Calculated properties

At the PBE level, AsBr2CsSn2 in P-6m2 shows an elastic constant C44 of 14.81 GPa, a Poisson's ratio (Hill average) of 0.315, a longitudinal speed of sound in a polycrystal of 2.902 km/s, a transverse speed of sound in a polycrystal of 1.508 km/s and an elastic Debye temperature of 154.2 K. At the PBE+U level, Al9Gd2Ir2Rh in Cmcm shows a magnetic moment of 0.00 μB/atom. At the PBEsol level, SnCP2H5I3 in Amm2 (remark: doubtful: it includes the strain energy of another functional's geometry) shows a formation energy of 0.01 eV/atom. According to PBEsol, Ge3Ni5 in C2/c (at 15 GPa) has a longest distance from Ge to its first shell of neighbours of 2.643 Å and a change in volume of -6.722 %. At the vdW-DF-cx level, CrN2Ti in P3m1 (-0.75% uniaxial strain along [0001]) shows a magnetic moment of 0.55 μB/atom. According to PBEsol, a sheet of WS2 (+2% uniaxial strain in its plane, at right angles to a shortest lattice vector) has an energy relative to the unstrained cell of 4.926 meV/atom and a uniaxial stress, positive in tension of 2.796 N/m. According to PET-OMAD-S (machine-learned potential), Ge4SSe3 in Pmmm (remark: without LO-TO splitting) has a highest zone-center phonon of 181 cm-1. According to GW (G₀W₀@PBE), LiH in Fm-3m has a calculated band gap of 4.85 eV. According to PBE, a 2D slab of Mo3S8W (+4.5% uniaxial strain along a shortest lattice vector, other dimensions held) has an ionization potential of 5.71 eV. According to MACE-MPA-0 (machine-learned potential), NbMo2 in P-3m1 has a volume of 17.0 Å³/atom. According to GW (G₀W₀@PBE), AlBN2 in P3m1 (-3% biaxial strain in the (0001) plane, other dimensions held) has a calculated smallest direct gap of 6.145 eV. At the r²SCAN level, CrO4PbRb in Pnma shows a magnetic moment of 0.14 μB/atom.